How well do first-principles methods describe BaCrO4 (Pnma)?

Density: calculated: r2SCAN 4.55 g/cm³; r²SCAN+rVV10 4.65 g/cm³; HSE06 4.492 g/cm³; r²SCAN+U 4.55 g/cm³ | lab: 4.5 g/cm³ (orthorhombic, 298 K)
Band gap: calculated: SCAN 3.25 eV; TASK 3.51 eV; LAK, on the r²SCAN structure 3.34 eV; CAM-B3LYP, on the r²SCAN structure 7.58 eV; HSE06 4.39 eV; PBE0 5.32 eV; PBE 2.87 eV; GW (G0W0 from r²SCAN) 5.35 eV; LDA 2.76 eV; PBEsol 2.87 eV; HSE06+D3 4.56 eV; GLLB-SC, on the r²SCAN structure 4.19 eV; DD-r²SCANH with spin-orbit coupling, on the r²SCAN structure 5.75 eV; r2SCAN 3.23 eV | lab: 2.63 eV; 2.6 eV